DFT results

- lone Mo ad-atom on Zr(0001): transition-state theory on PBEsol (remark: the same calculation in r2SCAN+rVV10 missed its lab check on barriers; a lower route may have been missed; functionals disagree on its spin) rate per path of hopping in the easiest direction (25 °C) 200000 s⁻¹, rate per path of hopping in the easiest direction (100 °C) 5.2e+06 s⁻¹, rate per path of hopping in the easiest direction (250 °C) 2.1e+08 s⁻¹, rate per path of hopping in the easiest direction (400 °C) 1.7e+09 s⁻¹
- dimer-reconstructed Si(100)-(2×1) surface with each dimer atom capped by one H, etch step (*Si)2(*SiH)SiH + HF(g) + NH3(g) → (*Si)2(*SiH)SiF + H2(g) + NH3(g) (HF replacing H, with NH3 as the proton's relay), periodic surface cell, 1.18 nm² in area: ωB97M-V//r2SCAN+rVV10 with a CCSD(T) cluster correction (remark: not checked against measurements) co-adsorption energy of both molecules before reaction (negative if bound) -0.82 eV, reaction energy (from the separated reactants to the separated products) -0.91 eV, reaction energy (from the separated reactants to the adsorbed products, before desorption) -1.35 eV, desorption energy of both gaseous products 0.43 eV
- 3C-gallium(III) phosphide, Mo interstitial defect (Mo_i), chemical potentials referenced to the elemental phases: HSE06 hybrid DFT (remark: a lower state may be missing; a hybrid suits this metal reservoir poorly; not checked against measurements) formation energy with Fermi level in mid gap 3.56 eV, most stable charge with Fermi level in mid gap 0.00 e, formation energy with Fermi level at valence band top (charge +2) 2.10 eV, formation energy with Fermi level at valence band top (charge +1) 2.55 eV, formation energy with Fermi level at valence band top (charge 0) 3.56 eV
- isolated Be⁰–P⁰ atom pair, pair potential normalized to the Coulomb repulsion of the bare nuclei, lowest electronic state obtained: scalar-relativistic r2SCAN (remark: not checked against measurements) screening function (1.3 Å apart) 0.00852, screening function (1.4 Å apart) 0.00477, screening function (1.5 Å apart) 0.00156, screening function (1.6 Å apart) -0.000692, screening function (1.8 Å apart) -0.00300
- the gas-phase ion-pair formation e⁻ + BCl(AsH3) → BCl⁻ + AsH3⁺ + e⁻: r2SCAN-D4//ωB97X-D3(BJ) (remark: not checked against measurements; the neutral has a lower form) thermochemical threshold energy at 0 K 9.60 eV
- amorphous In-Ga-Zn-O (In:Ga:Zn = 1:2:1), Zn atom (neighbours O at 1.91, 1.97, 2.05 and 2.12 Å; nearest metal In at 3.04 Å; 2.04 Å from the defect) at an O vacancy (charge +1; the missing O was bonded to 2 Ga and 1 Zn; nearest metals Ga at 1.7 Å, Zn at 2.0 Å, Ga at 2.6 Å, Zn at 3.4 Å and Ga at 3.5 Å): HSE06 on r2SCAN geometries (remark: not checked against measurements; a learned potential made the glass; the isotropic part lacks core polarization; this form is never the stable one in HSE06) isotropic ⁶⁷Zn hyperfine coupling 10.3 MHz, principal ⁶⁷Zn hyperfine value (smallest in size) 6.7 MHz, principal ⁶⁷Zn hyperfine value (middle in size) 9.7 MHz, principal ⁶⁷Zn hyperfine value (largest in size) 14.6 MHz
- InP(100)-(2×2), ending in P dimers with one H each, surface P atom (bonded to H, P and 2 In; 0.4 Å below the surface's top heavy atom; one of 4 alike): r2SCAN+rVV10 bond length P-H 1.42 Å, bond length P-P 2.24 Å, bond length P-In 2.64 Å
- Mg-doped m-Hf0.5Zr0.5O2 (P21/c), 6.25 cat% Mg, with 3.12% compensating O vacancies, coherent with the (111) plane of the polar phase at +2% biaxial strain, in its own most stable orientation, one SQS supercell (Hf15Zr15Mg2O62): DFT (PBEsol) (remark: not checked against measurements) calculated band gap (counting any defect levels) 3.69 eV